Crystal & Case & Theory & Remark & Result \\
\hline
monoclinic (P21/c) ZrO2 with Gd on 12.5% of the cation sites, Si on 6.25% of the cation sites and compensating vacancies on 3.12% of the O sites & stress-free, one quasi-random Zr26Gd4Si2O62 cell & r2SCAN+rVV10 & not checked against measurements; 4f levels left out & theoretical band gap E_g (counting any defect levels) 4.15 eV \\
antiparallel bilayer of BN in Ab Ba stacking & sites lettered from the bottom, anions in capitals & rev-vdW-DF2 & not checked against measurements & theoretical band gap E_g 4.44 eV \\
layered hexagonal (held flat) AlN with Hf on 6.25% of the cation sites and compensating vacancies on 2.08% of the cation sites & stress-free, one quasi-random Al44Hf3N48 cell & GGA-PBEsol & the same calculation in HSE06 missed its lab check & theoretical band gap E_g (counting any defect levels) 2.75 eV \\
parallel-stacked PtSe2 (top)/ZrS2 (bottom) bilayer in the AbC BcA configuration & sites lettered from the bottom, anions in capitals, strained to a common lattice & HSE06 on r2SCAN+rVV10 geometries & not checked against measurements & theoretical band gap E_g 1.02 eV \\